Computed values

compound	symmetry	case	method	remark	total magnetic moment per atom [μ_B/atom]
Cl4 Cu2 Mn1	I-4	-	HSE06 hybrid DFT	-	0.71
Co3 Ni3 Ru1	R3m	-	BEEF-vdW	-	0.94
Nb1 S2 Se2 V1	P-3m1	-	rVV10+SOC	-	0.14
Sb2 U1	P4/nmm	uniaxial [100] strain of +1%	WC	-	0.00
Co1 Pt1 Y2	P4/mmm	constrained to the Y2CoNi lattice	rSCAN	-	0.18
Co2 Nb1 Sb1	Fm-3m	-	DFT (PBEsol)	-	0.14
Mn5 Mo3	P4/mmm	-	MVS	doubtful	1.21
As1 Co1 Ru1	F-43m	-	DFT (PBEsol)	doubtful	0.13
Co2 Hf2 In1 Ir2 Zn1	P-4m2	-	r2SCAN meta-GGA	-	0.16
SmFe2C2	I4/mmm	-1.5% biaxial strain in the (100) plane	r2SCAN meta-GGA	-	0.95
Co1 Fe7	Fm-3m	-	HSE06 hybrid DFT	-	2.91
Ba1 Fe1 O6 Os1	P-31m	-	MS-B86bl	-	0.31
C8 Cr1 Ta4 W1 Zr2	P-1	biaxially strained by +3% in the (001) plane	DFT (PBEsol)	-	0.12
F6 Ni1 Pb2	P-3m1	constrained to the Ba2NiF6 lattice	rSCAN	-	0.22
Fe1 P2 Ru1	P2_1/m	biaxially strained by +0.5% in the (001) plane	r2SCAN meta-GGA	-	0.11
Br4 Mo1	C2/m	+1.6% strain along [001], no Poisson relaxation	r2SCAN+rVV10	-	0.20
Co2 O6 Pd1 Rh1	R3	R3 configuration, 25% heteroatomic pairs	r2SCAN meta-GGA	-	0.10
Nb1 O6 Sr2 V1	C2/m	spins antiparallel between neighbouring (001) planes	r2SCAN meta-GGA	-	0.00
Al4 Co1 Ta2	Cm	-	DFT (PBEsol)	-	0.04
Te3 Ti1	P4/mmm	constrained to the SnTe3 lattice	HSE06 hybrid DFT	doubtful	0.44
O12 Rh2 Y5	C2/m	under 8 GPa pressure	r2SCAN meta-GGA	-	0.16
Co2 Sc1 Ti1	P4/mmm	-	LDA (VWN)	-	0.00
ordered MnSe0.5Te0.5	P3m1	-	r2SCAN meta-GGA	not the ground state	2.50
NiAg2Mn2O6	R-3	-	PBEsol+SOC	not the ground state	0.73
CsMnFeO6	P-31c	-	r2SCAN meta-GGA	not the ground state	0.44
Bi1 Cr2 Te6	P-31m	ferromagnetic	PBEsol+SOC	-	0.51
ScPtCo2	P4/mmm	spins up-down-up-down	TM	-	0.00
Cl1 Cu1 La1 O7 V2	P4/mmm	-	DFT (PBEsol)	-	0.03
Co6 Fe5 Pb1	Immm	-	r2SCAN meta-GGA	-	2.15
Mo2 Nb1 O6 Ti1	R3	constrained to the TiVMo2O6 lattice	HSE06 hybrid DFT	-	0.30
Hf2 Mn1 Ni3	R-3m	noncoplanar tetrahedral spin state	DFT (PBEsol)	-	0.00
Fe4 Ir1 Pd3	P4/mmm	-	r2SCAN meta-GGA	-	1.81